1. RuNiIr (I4mm), at the lattice parameters of RuNiCu: hybrid DFT (HSE06) calculated electronic band gap 0.00 eV
2. YPd (Cmcm), +2.4% strain applied along the [010] axis: hybrid DFT (HSE06) calculated electronic band gap 0.00 eV
3. MgCdSe2 (I-42d): r2SCAN50 calculated electronic band gap 4.90 eV
4. NiAs-type niobium monosulfide (P6$_3$/mmc), ε$_{biax}$ = -3% in the (10$\bar{1}$0) plane: HISS calculated electronic band gap 0.00 eV
5. PbSiGe$_2$ (C2/m): vdW-DF3-opt1 calculated electronic band gap 0.00 eV
6. BaPb$_2$SnTe$_4$ (P4/mmm): evGW0@PBEsol calculated electronic band gap 0.68 eV
7. CrVO4-type indium phosphate: DFT (r2SCAN) calculated electronic band gap 3.31 eV [experiment: band gap = 4.5 eV (orthorhombic)]
8. W$_3$Zn$_2$CdIn$_6$ (Fmmm): AM05 calculated electronic band gap 0.00 eV
9. Mn3Ge (I4/mmm): DFT (LDA) (remark: not the ground state) calculated electronic band gap 0.00 eV [experiment: Mn3Ge (phase not stated): band gap = 0 eV (a metal, no gap)]
10. BaBi2ZrO6 (R-3): DFT (PBEsol) calculated electronic band gap 2.62 eV
11. Hf2N2O (I4/mmm): WC calculated electronic band gap 1.80 eV
12. ScPtIn (P-62m): hybrid DFT (HSE06) calculated electronic band gap 0.00 eV